Calculated properties

Task: estimate the HSE06 hybrid DFT result for the (100) surface of PdBa2PH in #11 (13.0 Å slab).
Answer: calculated bandgap energy 0.68 eV

Task: estimate the HSE06 hybrid DFT result for Ga7AlP2Sb6 in R3m.
Answer: calculated energy separation between the highest filled and lowest empty states 0.163 eV

Q: What does HSE06 hybrid DFT give for Zn2Cu4Si2TeSe7 in #1 (near pair) (remark: doubtful: the cells may differ in a second way, such as a distortion that only some of them made, so their differences needn't come from the stated change)?
A: The calculated widest DOS gap near the Fermi level E_F is 1.518 eV and the calculated energy separation between the highest filled and lowest empty states is 1.518 eV.

Q: What does DFT (PBEsol) give for Mo substituting for Ta (site 3 of 4) in TaW in P-1 (1 in 16)?
A: The substitution energy E_sub is -0.38 eV.

Q: What does MACE-MPA-0+D3(BJ) (machine-learned potential) give for SnTiHf2S8 in #12 (remark: without LO-TO splitting)?
A: The top zone-centre optical mode is 345 1/cm.

Q: What does HSE06 hybrid DFT give for the (001) surface of ThNa2K2O4 in #12 (14.2 Å slab)?
A: The specific surface energy is 0.30 J/m².

Q: What does WC give for PtAuBi2 in R-3m?
A: The density of electronic states g(E) within roughly 0.2 eV on either side of the Fermi level is 0.452 states/eV per atom and the Fermi-surface average of v_F is 9.043 10⁵ m/s.

Q: What does r²SCAN+D3(BJ)-ATM give for the (11-20) surface of LiKS in #194 (8.3 Å slab)?
A: The electron affinity is 1.38 eV.

Q: What does r²SCAN+rVV10 give for the Sb_Tc defect in TcAg2I6 in #148 (1 in every 4 substituted)?
A: The density of electronic states g(E) within roughly 0.4 eV on either side of the Fermi level is 0.797 states/eV per atom.

Task: estimate the DFT-LDA result for the Ni_Pt defect in a sheet of PdPtTe3S (1 in every 4 substituted) (remark: doubtful).
Answer: WF 4.63 eV

Q: What does DFT (PBEsol) give for the O_S defect (site 3 of 3) in CaPS3 in #14 (1 in every 24 substituted) (remark: doubtful: the cell isn't fully relaxed)?
A: The calculated widest DOS gap near the Fermi level E_F is 2.954 eV and the calculated energy separation between the highest filled and lowest empty states is 2.954 eV.

Q: What does DD-RSH-CAM give for Zn substituting for Fe in calcite-type FeBO3 in R-3c (1 in 8)?
A: The calculated widest DOS gap near the Fermi level E_F is 4.292 eV, the calculated energy separation between the highest filled and lowest empty states is 0.000 eV, the M_tot per cell is 4 Bohr magnetons and the maximum atom-resolved spin moment is 4.430 Bohr magnetons.

Q: What does r2SCAN meta-GGA give for the (001) surface of OsSbTe in #14 (9.2 Å slab)?
A: The average distance from each atom to its closest neighbor is 2.564 Å, the separation of the film's two opposite outermost atomic planes is 7.212 Å and the minimum atomic pair distance r_min is 2.512 Å.

Q: What does DFT (PBEsol) give for CaRh2Al2 in P4/mbm?
A: The formation energy per atom is -0.78 eV atom⁻¹.

Q: What does r2SCAN meta-GGA give for the neutral Cu_i defect in IrZnF6 in #148 (32-atom supercell)?
A: The calculated widest DOS gap near the Fermi level E_F is 2.264 eV and the calculated energy separation between the highest filled and lowest empty states is 0.000 eV.

Q: What does DFT (PBEsol) give for FeCoNi2 in P-3m1?
A: The density of electronic states g(E) within roughly 0.2 eV on either side of the Fermi level is 1.053 states/eV per atom, the Fermi-surface average of v_F is 2.918 10⁵ m/s, the spin polarisation near the Fermi level is -61.24 % and the maximum atom-resolved spin moment is 2.434 Bohr magnetons.